compound  symmetry  system  functional  remark  result
Mo  Im-3m  C-N pair (interstitial C and interstitial N), 108-site supercell, 2.85 Å apart, sharing 2 host neighbours, C beside 6 Mo, N beside 6 Mo  RPBE on rescaled r²SCAN geometries  not checked against measurements; the interaction reaches far, so further shells and periodic images may matter  binding energy Eb (positive values indicate an attractive interaction) 0.304 eV
Cu  #225  pair of Mo atoms, each substituting for Cu,, 108-atom host supercell  PBEsol on rescaled r²SCAN geometries  the same calculation in r2SCAN missed its lab check on indium's pairs in Cu and Ag; the interaction reaches far, so further shells and periodic images may matter  Eb of the most stable configuration found (Eb > 0 for attraction) 1.091 eV